Q: What does r2SCAN+rVV10 with HSE06 band edges give for substitutional chlorine on the selenium site (Cl(Se)) in monoclinic arsenic(III) selenide (on the 4e site with 2 As neighbours at a mean 2.41 Å) (remark: this method missed its lab check)?
A: The transition level above valence band (+1/0) is 0.99 eV, the transition level below conduction band (+1/0) is 1.00 eV, the transition level above valence band (0/-1) is 1.51 eV and the transition level below conduction band (0/-1) is 0.49 eV.